Computed values

| Crystal | Space group | Theory | Remark | E_f [eV per atom] |
|---|---|---|---|---|
| Al3GaSbAs3 | R3m | PET-OMAD-S (machine-learned potential) | - | -0.31 |
| HfZrMn4 intermetallic | P6_3mc, hexagonal | GGA-PBE | doubtful: it includes the strain energy of another functional's geometry | -0.23 |